Computed values

| Formula | Symmetry | Case | Theory | Remark | Energy relative to the Imm2 ordering [meV atom⁻¹] |
|---|---|---|---|---|---|
| Sr4MgZn3Ge4 | No. 12 | - | DFT-HSE06 | doubtful: it includes the strain energy of another functional's geometry | -0.001 |
| Sn3SSeTe | No. 5 | C2 ordering, 71% unlike pairs | optB88-vdW | - | -3.201 |
| CsRbCd2SbAs | No. 1 | - | DFT (LDA) | doubtful: it includes the strain energy of another functional's geometry | -0.330 |
| RbKMg2BiSb | No. 25 | - | B1WC | doubtful: it includes the strain energy of another functional's geometry | 0.834 |
| NbVN2 | P-6m2 | - | PET-OMat-S (machine-learned potential) | - | 17.77 |
| Cu2GeTe3 | No. 9 | - | MACE-MPA-0 (machine-learned potential) | - | -0.943 |
| Cd3S2Te | Cm | Cm order | DFT-PBEsol | - | 0.000 |
| MgCdHgS3 | No. 20 | - | DFT-HSE06 | - | -0.323 |